Computed values

Hf3B5Bi (P-3m1), without spin polarization by DFT-r2SCAN → calculated band-gap energy 0.0 eV
NbSb31O48 (P1) by r2SCANh → calculated band-gap energy 1.5 eV
Cs2WO4 (Pnma) by r2SCAN+rVV10 → calculated band-gap energy 5.6 eV
Ag3Mg2AsO6 (C2/m) by r2SCANh → calculated band-gap energy 2.0 eV
ordered Sb2Se2.625S0.375 (P-1) by r2SCAN+rVV10 → calculated band-gap energy 1.2 eV
RbY20Ge18Te2 (Cmmm) by DFT-r2SCAN → calculated band-gap energy 0.0 eV
Bi2MgO6 (P-31m) by DFT-HSE06 → calculated band-gap energy 2.8 eV [experiment: Bi2MgO6 (P42/mnm): optical gap = 1.61 eV (diffuse reflectance)]
Sr9Lu3ScGa2O18 (P-3c1) by DFT-r2SCAN → calculated band-gap energy 3.8 eV
MgZrS2 (P63/mmc) by DD-RSH-CAM with spin-orbit coupling → calculated band-gap energy 0.7 eV
Na2PdPtIn (P2/m) by DFT-HSE06 → calculated band-gap energy 0.0 eV
Th3CO4 (R-3m) by DD-RSH-CAM with spin-orbit coupling → calculated band-gap energy 2.4 eV
Zr2TiC3 (C2/m) by DFT-r2SCAN → calculated band-gap energy 0.0 eV
Zn5In4Ga4S17 (I-4) by DFT-HSE06 → calculated band-gap energy 2.6 eV
delafossite SmCuO2 by DD-r2SCANH (remark: 4f levels left out) → calculated band-gap energy 4.4 eV
LiBiSe2 (Fd-3m) by DD-r2SCANH with spin-orbit coupling → calculated band-gap energy 1.5 eV
Rb2GdYO4 (P2/m) by DFT-HSE06 → calculated band-gap energy 4.9 eV